DFT results

Task: estimate the MACE-MPA-0 (machine-learned potential) result for Fe₃SnGe (R3m, rhombohedral).
Answer: elastic constant C44 37.53 GPa

Q: What does PET-OMat-S (machine-learned potential) give for HfWMoC₂ (R3m, rhombohedral)?
A: The elastic constant C44 is 116.0 GPa, the Poisson's ratio (Hill average) is 0.273, the longitudinal speed of sound in a polycrystal is 5.589 km/s, the transverse speed of sound in a polycrystal is 3.125 km/s and the elastic Debye temperature is 443.7 K.

Q: What does optB88-vdW give for fluorite-type NiSi₂?
A: The elastic constant C44 is 61.17 GPa, the Poisson's ratio (Hill average) is 0.349, the longitudinal speed of sound in a polycrystal is 6.410 km/s, the transverse speed of sound in a polycrystal is 3.087 km/s and the elastic Debye temperature is 432.4 K.

Q: What does PET-OMat-S (machine-learned potential) give for CdCu₃O₄ (P3m1, trigonal)?
A: The elastic constant C44 is 5.60 GPa, the Poisson's ratio (Hill average) is 0.449, the longitudinal speed of sound in a polycrystal is 4.719 km/s, the transverse speed of sound in a polycrystal is 1.437 km/s and the elastic Debye temperature is 208.3 K.